HSE06-D3(BJ)//r2SCAN+rVV10 gives the reaction O-H* + AlHMe2 → O-AlHMe* + CH4 (AlHMe2 = hydridodimethylaluminium) on amorphous SiO2 with 4.1 OH per nm² (1.45 nm² cell) (remark: r2SCAN+rVV10 missed its lab check on barriers; one patch of a glass that a learned potential made; the slab has a lower form) an activation barrier from the adsorbed state of 0.41 eV and a ΔE‡ relative to the separated reactants of -0.95 eV.
transition-state theory on rev-vdW-DF2//r2SCAN+rVV10 (no better than guessing on published processes) predicts that the initial uptake of tetrakis(tert-butoxo)hafnium with no inhibitor on bare Cu(111) versus amorphous InGaZnO4 with 6.9 OH per nm² (precursor at 10 Pa) (remark: this method missed its lab check on sticking probabilities; first steps on ideal surfaces, not a film's selectivity; one patch of a glass that a learned potential made; the slab has a lower form; this approach missed its lab check on selectivity; uptake on InGaZnO4 may be too high) has a log10 uptake rate on Cu(111) minus log10 uptake rate on InGaZnO4 at 150 °C of -5.1.
transition-state theory on r2SCAN+rVV10 predicts that the reaction C2H5S* + H2 → C2H6S + H* at a full inhibitor layer of diethyl sulfide (bound by Et2S → C2H5S* + C2H5*; 2.5 per nm²) on bare Ru(0001) (1.57 nm² cell, gas at 10 Pa) (remark: this method missed its lab check on layers' densities and losses; a bond of the adsorbed molecule is much longer than in the gas; the reference surface relaxed to a lower form) has an Arrhenius activation energy of the surface reaction starting from the adsorbed state at 250 °C of 1.39 eV, a log10(A / s⁻¹) for the reaction from the adsorbed state at 250 °C of 12.4 and a lg(k/s⁻¹) for the reaction starting from the adsorbed state, 250 °C of -0.9.
transition-state theory on ωB97M-V//r2SCAN+rVV10 gives (2,4-dimethylpentadienyl)(ethylcyclopentadienyl)ruthenium adsorbed on hydroxylated (-111) surface of monoclinic ZrO2, with 4.5 bridging OH groups per nm² (1.33 nm² of surface per supercell) (remark: not checked against measurements) an Arrhenius parameter Ea of molecular desorption at 250 °C of 1.04 eV, a log10 of the molecular desorption rate constant in s⁻¹ at 150 °C of 5.8, a log10 of the molecular desorption rate constant in s⁻¹ at 250 °C of 8.2, a log10 of the molecular desorption rate constant in s⁻¹ at 350 °C of 9.7 and a log10 of the molecular desorption rate constant in s⁻¹ at 450 °C of 10.9.
transition-state theory on optB88-vdW//r2SCAN+rVV10 gives tetrakis(dimethylamido)titanium adsorbed on disordered RuO2 on Ru(0001) with an OH density of 3.8 nm⁻² (ruthenium native-oxide model) (1.57 nm² of surface per supercell) (remark: not checked against measurements; includes a change of the surface's moments; includes a rearrangement of the surface; its electronic state is in doubt; one patch of a glass that a learned potential made) an Arrhenius parameter Ea of molecular desorption at 250 °C of 2.85 eV, a log10 of the molecular desorption rate constant in s⁻¹ at 150 °C of -10.5, a log10 of the molecular desorption rate constant in s⁻¹ at 250 °C of -4.0, a log10 of the molecular desorption rate constant in s⁻¹ at 350 °C of 0.4 and a log10 of the molecular desorption rate constant in s⁻¹ at 450 °C of 3.5.
r2SCAN+rVV10 gives H2 adsorbed on AlN(0001), with NH2 on three in four of the top Al atoms and NH3 on the rest, carrying the product of N-H* + Ru(EtCp)(dmpd) → N-Ru(EtCp)* + Hdmpd (1.00 nm² of surface per supercell) (remark: the polar slab has an unscreened field; the precursor's own reaction is doubtful) an adsorption-induced change in cell dipole moment, positive with the positive end outward of 0.06 e Å, a vibrational zero-point term in the adsorption energy of 0.04 eV and a harmonic-limit adsorption entropy at 250 °C, 1 bar of -58 J/(mol K).
optB88-vdW//r2SCAN+rVV10 predicts that the reaction HfCp(NMe2)3 → Hf(C5H5)(NMe2)2* + NMe2* (HfCp(NMe2)3 = (cyclopentadienyl)tris(dimethylamido)hafnium) on hydroxylated hexagonal La2O3(0001), with 10.0 OH per nm² (1.20 nm² cell) (remark: not checked against measurements; the slab has a lower form; the surface has many forms, and lower ones may exist) has a reaction energy with the products still adsorbed, referenced to the separated reactants of -1.94 eV.
r2SCAN+rVV10 predicts that the reaction Ru(dmbd)(CO)3 → Ru(dmbd)(CO)2* + CO (Ru(dmbd)(CO)3 = tricarbonyl(2,3-dimethylbutadiene)ruthenium) on non-crystalline Si3N4 with areal densities of 4.3 F and 4.3 NH per square nanometre (1.16 nm² of surface per supercell) (remark: not checked against measurements; its edge-sharing tetrahedra may be unusually reactive; one patch of a glass that a learned potential made; the slab has a lower form) has an overall reaction energy, separated reactants to separated products of 0.74 eV.
transition-state theory on r2SCAN+rVV10 predicts that the reaction Ru(dmbd)(CO)3 → C9H9O3Ru* + H* (by C-H scission; Ru(dmbd)(CO)3 = tricarbonyl(2,3-dimethylbutadiene)ruthenium) on bare NiAl(110) (0.92 nm² cell, gas at 10 Pa) (remark: this method missed its lab check on sticking probabilities; other bonds change too; the adsorbed molecule has a nearly broken bond; with estimated vibrations) has a log10(A / s⁻¹) for the reaction from the adsorbed state at 250 °C of 12.5 and a lg(k/s⁻¹) for the reaction starting from the adsorbed state, 250 °C of 2.9.
r2SCAN+rVV10 gives the reaction Si(NCO)4 → Si(NCO)3* + NCO* at a full inhibitor layer of butanethiol (bound by BuSH → C4H9S* + ½ H2; 5.9 per nm²), less one molecule per cell, on bare Mo(110) (1.54 nm² cell) (remark: not checked against measurements; the inhibitors move aside, over an unknown barrier; the top may be a constrained point on the way into the layer) a ΔE‡ relative to the separated reactants of 0.71 eV and a ΔETS = ETS(with inhibitor) − ETS(without inhibitor), best site on each surface of 4.91 eV.
optB88-vdW//r2SCAN+rVV10 gives the reaction [C7H7N]H* + Hf(NMe2)4 → [C7H7N]Hf(NMe2)3* + HNMe2 (Hf(NMe2)4 = tetrakis(dimethylamido)hafnium) at a full inhibitor layer of p-toluidine (bound by toluidine + OH* → C7H8N* + H2O; 4.2 per nm²), less one molecule per cell, on amorphous HfO2 with 6.7 OH per 100 Å² of surface (1.19 nm² of surface per supercell) (remark: not checked against measurements; one patch of a glass that a learned potential made; other bonds change too) a reaction energy with the products still adsorbed, referenced to the separated reactants of 0.48 eV and an overall reaction energy, separated reactants to separated products of -0.23 eV.
HSE06-D3(BJ)//r2SCAN+rVV10 gives Mo(CO)6 adsorbed on H-terminated Si(110) (one H per top-layer Si atom) (1.25 nm² of surface per supercell) (remark: not checked against measurements) a molecular adsorption energy (negative if bound) of -0.42 eV.